Within r²SCAN ΔSCF on r²SCAN+rVV10 geometries, a C atom (in C5H7O2; bonded to O and 2 C; one of 2 alike) of reacted acetylacetone (enol) (split into C5H7O2 (on Ga) and H (on N)) on bare GaN(10-10) (coverage 1.01 per nm²) (remark: not checked against measurements; other products may be lower; less sure, as electrons probably drifted into a level that the hole pulls down) is found to have a core-level C 1s binding-energy shift (relative to C bonded to O and 2 C in gaseous Hacac, C-O 1.25 Å, C-C 1.43 to 1.50 Å) of -0.95 eV and a final-state (screening) part of the C 1s shift (relative to C bonded to O and 2 C in gaseous Hacac, C-O 1.25 Å, C-C 1.43 to 1.50 Å) of -1.74 eV.
Si-site Zn near the a-SiO$_2$/a-InGaZnO$_4$ interface (within a-SiO$_2$, 2.1 Å beyond interface 2, first shell of 4 O) was studied in r2SCAN meta-GGA (remark: one site in one model; includes a wider rearrangement of the stack; involves a charge at which the stack's own anions bond to each other; not converged with the cell's size; the same calculation in HSE06 missed its lab check), where its transition level above valence band of amorphous InGaZnO4 (0/-2) equals 0.94 eV.